* rutile-type zirconium dioxide: the relaxation of a second structure type (r2SCAN) calculated Kohn–Sham gap shift on going to the fluorite phase -0.24 eV, (V_fluorite − V_initial)/V_initial -14.6 %